DFT results

[HSE06] Li₂S₃Zr [Immm, No. 71]: calculated band gap E_g = 1.79 eV
[r2SCAN] AsCsF₆Sn [R3m, No. 160]: volume per atom = 23.7 A^3/atom
[r2SCAN] AlAuTh [P6̄2m, No. 189]: volume per atom = 22.7 A^3/atom
[r2SCAN] KNaRe2N4 [P-3m1]: enthalpy of formation = -0.38 eV/atom
[r²SCAN+rVV10] Au₂BiCs [P4/nmm, No. 129]: ρ = 8.95 g/cc, formation energy with respect to competing phases = 122 meV atom⁻¹, crystal binding energy relative to isolated atoms = 2.94 eV/atom
[r²SCAN+rVV10] Al₂As₂Mg [R3̄m, No. 166]: volume per atom = 21.2 A^3/atom
[HSE06] GeI₆SnTl₂ [R3, No. 146]: calculated lowest direct bandgap = 1.37 eV
[r²SCAN, of the electrons alone, at long wavelengths] K₂O₃Pb₂ [R3̄m, No. 166]: refractive index = 2.111, linear birefringence = 0.156
[PBEsol] CsTiF5 [P4/mmm] (remark: without LO-TO splitting): top zone-centre optical mode = 608 cm-1
[r2SCAN] COsTi₂ [I4mm, No. 107]: magnetization M = 0.00 μB per atom
[derived from G0W0@r²SCAN (with r²SCAN's spin-orbit coupling added)] BaGaHSi [P3m1, No. 156]: calculated absolute difference between the G0W0+SOC band gap and 1.7 eV = 0.63 eV
[r²SCAN+rVV10] CN₂Pb₂S [R3̄m, No. 166]: volume per atom = 20.2 A^3/atom